First-principles data

La4Rh2Cu3Au intermetallic (Cm) was studied in DFT-r2SCAN, where its electronic DOS in a window of about ±0.2 eV centered on the Fermi energy equals 0.579 states/eV per atom.
Within DFT-PBEsol, Hf3Co2Ni2Si5 (hafnium cobalt nickel silicide) (Pmm2) (at 12 GPa) is found to have an electronic DOS in a window of about ±0.4 eV centered on the Fermi energy of 0.578 states/eV per atom.